Simulation summary

Cs₂NiCl₅ in I4mm; optB86b-vdW; maximum spin magnetic moment on a single atom 0.650 Bohr magnetons
ZrW2MoSe8 in Pmm2; HSE06+D3(BJ); average DOS within approximately ±0.4 eV of the Fermi level 0.167 states/eV per atom
Y₂SiS in I4₁/amd; SevenNet-l3i5 (machine-learned potential); bulk elastic modulus 74 GPa
MnZnF₄ in P2₁/c; MACE-MPA-0 (machine-learned potential) (remark: not the ground state; without LO-TO splitting); maximum zone-center phonon frequency (no LO-TO splitting) 450 cm⁻¹
Co₈Ga₇Ni in I4/mmm, pair in the close arrangement; r2SCAN meta-GGA; shortest Ni–Ni distance 2.877 Å
TaRuCu₂ in I4/mmm; OFR2; average DOS within approximately ±0.4 eV of the Fermi level 0.379 states/eV per atom
LiSb₃O₈ in P2₁/c, neutral v_Li defect, 48 atoms per supercell; TASK; calculated largest spacing between adjacent energy levels near the Fermi level 2.529 eV; calculated highest occupied to lowest unoccupied eigenvalue gap 0.000 eV
Co3Si in Cmcm, (001) surface, 5.5 Å film; HSE06 hybrid DFT; calculated energy gap 0.0 eV; vs measured: bulk Co3Si (phase not stated): band gap 0 eV (metallic, no gap)
Ti₃IrRh₂ in P4/mmm; DFT (PBEsol); c33 312.5 GPa; c44 60.50 GPa; Hill-averaged Poisson ratio 0.363; polycrystalline longitudinal elastic wave velocity vl 5.489 km/s; transverse acoustic velocity vT in polycrystalline form 2.544 km/s; θD from elastic constants 350.0 K
ordered Sn₀.₆Ge₀.₄ in C2, neutral v_Sn defect (site 6 of 6), 30-atom simulation cell, Ge-rich chemical potentials; MACE-MPA-0 (machine-learned potential); formation energy 1.1 eV
Pb₃Sn₂S₄Se in I4mm; PET-OMAD-S (machine-learned potential); ΔHf -0.5 eV per atom
NdSF in P4/nmm, (100)-oriented surface, d_slab = 5.8 Å; HSE06 hybrid DFT; total magnetic moment per atom 1.0 μB per atom
Sc₂HfZn₆ in P6/mmm, (10-10)-oriented surface, d_slab = 19.3 Å; MS-PBEl; vacuum work function 4.1 eV
Ti₂CoCu in P4mm, (110)-oriented surface, d_slab = 8.6 Å; r2SCAN+rVV10 (remark: doubtful); vacuum work function 4.2 eV
Li₂SrAg₂P₂ in R-3m, (10-11)-oriented surface, d_slab = 3.7 Å; HSE06 hybrid DFT (remark: doubtful: it includes the strain energy of another functional's geometry); specific surface energy 0.9 J m⁻²
Ca₂BN₂F in Pnma, (001)-oriented surface, d_slab = 14.9 Å; r2SCAN+D4; calculated lowest direct band-gap energy E_dir 2.889 eV